| Crystal | Symmetry | System | Method | Remark | Highest atom-resolved magnetic moment [μ_B] | Minimum local magnetic moment (negative if antiparallel to the largest) [μ_B] | sum of local magnetic moments per 9-atom cell [μ_B] |
|---|---|---|---|---|---|---|---|
| MoP | P-6m2 | freestanding 0.65 nm thick membrane with (11-20) surface orientation, made, thickness: 4 atomic layers, adsorbate: Cl (ordered, top side only), coverage: 5.6 atoms/nm² | DFT-r2SCAN | magnetic here, unlike the bulk, perhaps spuriously; functionals differ widely on its moments | 1.19 | -0.39 | 0.89 |